DFT results

formula  space group  theory  volume [Å³ per atom]
HfZrGe2N4  Pmm2  DFT (PBEsol)  12.4
OsIrSe4 (osmium iridium selenide)  P2/m  rVV10  21.2